Calculated properties

| Compound | Case | Method | Remark | E(+2/+1) − E<sub>v</sub>, 1L-MoS<sub>2</sub> [eV] |
|---|---|---|---|---|
| O vacancy near the interface of amorphous Al<sub>2</sub>O<sub>3</sub> on monolayer MoS<sub>2</sub> | 2.1 Å from interface 1 in a-Al<sub>2</sub>O<sub>3</sub>, coordinated by 3 Al | r2SCAN+rVV10 | one site in one model; one charge is only metastable; a nearby site is lower; a lower state of another sort isn't counted; includes a wider rearrangement of the stack; not converged with the cell's size; an unsure charge correction; a lower structure may be missing; the same calculation in HSE06 missed its lab check | 1.75 |